{"compound": "uncovered (111) face of iridium", "system": "Cl atom (bonded to 3 Ir of the surface) of reacted SiCl4 (split into Cl3Si (on Ir) and Cl (on Ir)), adsorbate coverage of 0.98 per nm²", "method": "RPBE ΔSCF on r²SCAN+rVV10 geometries", "remark": "its lab check passed, but had no case like this; other products may be lower", "binding energy Eb of the chlorine 2p3/2 level with respect to the Fermi energy after calibration to one experimental line [eV]": 198.84}
{"compound": "amorphous HfO2 bearing 6.7 OH groups per square nanometer", "system": "Cl atom (bonded to Hf; accepting an H bond from O; one of 3 alike) of intact adsorbed HfCl4, adsorbate coverage of 0.84 per nm²", "method": "HSE06 ΔSCF on r²SCAN+rVV10 geometries", "remark": "its lab check passed, but had no case like this; one small patch, and a learned potential made the glass", "chlorine 2p3/2 ionisation energy referred to the adsorbate-free surface's vacuum level after calibration against a single measured line [eV]": 203.11}
{"compound": "clean CoSi2(111) with the surface stacking sequence Si/Co/Si", "system": "Cl atom (in Cl3Ta; bonded to Ta, and to Si of the surface) of reacted TaCl5 (split into Cl3Ta (on Co and Si), Cl (on Si) and Cl (on Co and Si)), adsorbate coverage of 0.91 per nm²", "method": "RPBE ΔSCF on r²SCAN+rVV10 geometries", "remark": "its lab check passed, but had no case like this; other products may be lower", "binding energy Eb of the chlorine 2p3/2 level with respect to the Fermi energy after calibration to one experimental line [eV]": 198.65}
{"compound": "AlN(0001) with three NH2 and one NH3 per four outermost Al atoms, one on each", "system": "Cl atom (bonded to Al of the surface; accepting 4 H bonds from N) of reacted Si2Cl6 (split into Cl5H2NSi2 (with NH2 from the slab, with no bond to the surface) and Cl (on Al)), adsorbate coverage of 1.00 per nm²", "method": "HSE06 ΔSCF on r²SCAN+rVV10 geometries", "remark": "its lab check passed, but had no case like this; the slab has an unscreened polarization field; the slab's own field lowers the top's lines by roughly 0.55 eV against the substrate's; other products may be lower", "chlorine 2p3/2 ionisation energy referred to the adsorbate-free surface's vacuum level after calibration against a single measured line [eV]": 202.91}
{"compound": "Mo(110) slab with a p(2×1) array of O adatoms in threefold-coordinated hollows (½ monolayer)", "system": "Cl atom (in AlCl2; bonded to Al; Cl-Al 2.12 Å) of reacted AlCl3 (split into AlCl2 (on O) and Cl (on Mo)), adsorbate coverage of 0.89 per nm²", "method": "r²SCAN ΔSCF on r²SCAN+rVV10 geometries", "remark": "its lab check passed, but had no case like this; other products may be lower", "binding energy Eb of the chlorine 2p3/2 level with respect to the Fermi energy after calibration to one experimental line [eV]": 198.97}
{"compound": "SiO2(101) (α-cristobalite, single SiOH: 4.9 nm⁻²)", "system": "Cl atom (in Cl3H3HfO4Ta; bonded to Hf; accepting an H bond from O; one of 3 alike) of the adsorbed product of the step Ta-O-H* + HfCl4 → Ta-O-HfCl3* + HCl (earlier: TaCl5 binds at O-H and loses Cl as HCl, then H2O replaces the grafted group's Cl with OH, releasing HCl (four times)), adsorbate coverage of 0.61 per nm²", "method": "r²SCAN ΔSCF on r²SCAN+rVV10 geometries", "remark": "its lab check passed, but had no case like this; the product may have lower forms", "chlorine 2p3/2 ionisation energy referred to the adsorbate-free surface's vacuum level after calibration against a single measured line [eV]": 204.47}
{"compound": "amorphous Al2O3 with 7.2 F atoms/nm²", "system": "Cl atom (bonded to Si) of intact adsorbed SiH2Cl2, adsorbate coverage of 0.90 per nm²", "method": "r²SCAN ΔSCF on r²SCAN+rVV10 geometries", "remark": "its lab check passed, but had no case like this; one small patch, and a learned potential made the glass; the surface is metastable, as it has a lower form", "chlorine 2p3/2 ionisation energy referred to the adsorbate-free surface's vacuum level after calibration against a single measured line [eV]": 206.57}
{"compound": "uncovered (111) face of rhodium", "system": "Cl atom (bonded to Si, and to Rh of the surface; one of 3 alike) of intact adsorbed SiCl4, adsorbate coverage of 1.01 per nm²", "method": "RPBE ΔSCF on r²SCAN+rVV10 geometries", "remark": "its lab check passed, but had no case like this; at best metastable, as a reacted form is lower", "binding energy Eb of the chlorine 2p3/2 level with respect to the Fermi energy after calibration to one experimental line [eV]": 200.36}
{"compound": "pristine NiSi(010) in the Pnma setting with b as the smallest lattice parameter", "system": "Cl atom (bonded to Hf) of intact adsorbed HfCl4, adsorbate coverage of 0.89 per nm²", "method": "PBEsol ΔSCF on r²SCAN+rVV10 geometries", "remark": "its lab check passed, but had no case like this; the thin slab distorts; the surface is metastable, as it has a lower form", "binding energy Eb of the chlorine 2p3/2 level with respect to the Fermi energy after calibration to one experimental line [eV]": 198.82}
{"compound": "uncovered (0001) face of ruthenium", "system": "Cl atom (bonded to Ga, and to Ru of the surface; one of 3 alike) of intact adsorbed GaCl3, adsorbate coverage of 0.99 per nm²", "method": "r²SCAN ΔSCF on r²SCAN+rVV10 geometries", "remark": "its lab check passed, but had no case like this; at best metastable, as a reacted form is lower", "binding energy Eb of the chlorine 2p3/2 level with respect to the Fermi energy after calibration to one experimental line [eV]": 198.64}
{"compound": "bare W(110)", "system": "Cl atom (in Cl4Ta; bonded to Ta) of reacted TaCl5 (split into Cl4Ta (on W) and Cl (on W)), coverage 0.88 per nm²", "method": "RPBE ΔSCF on r²SCAN+rVV10 geometries", "remark": "its lab check passed, but had no case like this; other products may be lower", "binding energy Eb of the chlorine 2p3/2 level with respect to the Fermi energy after calibration to one experimental line [eV]": 198.49}
{"compound": "amorphous Si3N4 with 4.3 NH2 and 4.3 NH per nm²", "system": "Cl atom (bonded to 3 F, and to N of the surface) of intact adsorbed ClF3, coverage 0.86 per nm²", "method": "PBEsol ΔSCF on r²SCAN+rVV10 geometries", "remark": "its lab check passed, but had no case like this; one small patch, and a learned potential made the glass; the surface is metastable, as it has a lower form; at best metastable, as a reacted form is lower; less sure, as electrons probably drifted into a level that the hole pulls down", "chlorine 2p3/2 ionisation energy referred to the adsorbate-free surface's vacuum level after calibration against a single measured line [eV]": 206.89}
{"compound": "bare Al(111)", "system": "Cl atom (bonded to Hf; one of 2 alike) of intact adsorbed HfCl4, coverage 0.91 per nm²", "method": "RPBE ΔSCF on r²SCAN+rVV10 geometries", "remark": "its lab check passed, but had no case like this", "binding energy Eb of the chlorine 2p3/2 level with respect to the Fermi energy after calibration to one experimental line [eV]": 198.61}
{"compound": "TiN(111), with a full layer of O in the places of the next N, and H on one O in three", "system": "Cl atom (bonded to Zr; accepting an H bond from O; one of 4 alike) of intact adsorbed ZrCl4, coverage 1.08 per nm²", "method": "PBEsol ΔSCF on r²SCAN+rVV10 geometries", "remark": "its lab check passed, but had no case like this; an idealized termination", "binding energy Eb of the chlorine 2p3/2 level with respect to the Fermi energy after calibration to one experimental line [eV]": 198.54}
{"compound": "bare Si(100), with buckled dimers (p(2×2))", "system": "Cl atom (bonded to Si of the surface) of the adsorbed product of the step MoO2Cl2 → MoO2Cl* + Cl*, coverage 0.85 per nm²", "method": "PBEsol ΔSCF on r²SCAN+rVV10 geometries", "remark": "its lab check passed, but had no case like this; the product may have lower forms; less sure, as electrons probably drifted into a level that the hole pulls down", "chlorine 2p3/2 ionisation energy referred to the adsorbate-free surface's vacuum level after calibration against a single measured line [eV]": 203.99}
{"compound": "H-terminated Si0.5Ge0.5(100)-(2×1) (one H per dimer atom)", "system": "Cl atom (in ClOS; bonded to S) of reacted SOCl2 (split into ClOS (on Si) and Cl (on Ge)), adsorbate coverage of 0.82 per nm²", "method": "PBEsol ΔSCF on r²SCAN+rVV10 geometries", "remark": "its lab check passed, but had no case like this; one random arrangement of the alloy; other products may be lower; less sure, as electrons probably drifted into a level that the hole pulls down", "chlorine 2p3/2 ionisation energy referred to the adsorbate-free surface's vacuum level after calibration against a single measured line [eV]": 204.23}
{"compound": "bare RuAl(110)", "system": "Cl atom (in ClGa; bonded to Ga) of reacted GaCl3 (split into ClGa (on Ru) and 2 × Cl (on Al and Ru)), coverage 1.00 per nm²", "method": "PBEsol ΔSCF on r²SCAN+rVV10 geometries", "remark": "its lab check passed, but had no case like this; other products may be lower; a charge-transfer final state, so the main line may lie higher", "binding energy Eb of the chlorine 2p3/2 level with respect to the Fermi energy after calibration to one experimental line [eV]": 198.38}
{"compound": "pristine surface of amorphous InGaZnO4", "system": "Cl atom (in Cl2HSi; bonded to Si, and to Zn of the surface) of reacted SiHCl3 (split into Cl2HSi (on O and Zn) and Cl (on Ga)), adsorbate coverage of 0.86 per nm²", "method": "PBEsol ΔSCF on r²SCAN+rVV10 geometries", "remark": "its lab check passed, but had no case like this; one small patch, and a learned potential made the glass; other products may be lower", "chlorine 2p3/2 ionisation energy referred to the adsorbate-free surface's vacuum level after calibration against a single measured line [eV]": 206.17}
{"compound": "uncovered (111) face of copper", "system": "Cl atom (in Cl3Si; bonded to Si, and to Cu of the surface) of reacted SiCl4 (split into Cl3Si (on Cu) and Cl (on Cu)), adsorbate coverage of 1.14 per nm²", "method": "r²SCAN ΔSCF on r²SCAN+rVV10 geometries", "remark": "its lab check passed, but had no case like this; other products may be lower", "binding energy Eb of the chlorine 2p3/2 level with respect to the Fermi energy after calibration to one experimental line [eV]": 198.97}
{"compound": "clean (100) facet of the cubic polymorph of TaN (distorted structure)", "system": "Cl atom (bonded to Ta of the surface) of reacted SiHCl3 (split into Cl2HSi (on Ta) and Cl (on Ta)), adsorbate coverage of 0.65 per nm²", "method": "RPBE ΔSCF on r²SCAN+rVV10 geometries", "remark": "its lab check passed, but had no case like this; the thin slab distorts; the surface is metastable, as it has a lower form; the slab is probably too thin, so it may be 0.4 eV off; other products may be lower", "binding energy Eb of the chlorine 2p3/2 level with respect to the Fermi energy after calibration to one experimental line [eV]": 198.50}
{"compound": "bare Co(0001)", "system": "Cl atom (in Cl3Hf; bonded to Hf; one of 2 alike) of the adsorbed product of the step HfCl4 → HfCl3* + Cl*, coverage 1.19 per nm²", "method": "PBEsol ΔSCF on r²SCAN+rVV10 geometries", "remark": "its lab check passed, but had no case like this; the product may have lower forms", "binding energy Eb of the chlorine 2p3/2 level with respect to the Fermi energy after calibration to one experimental line [eV]": 198.72}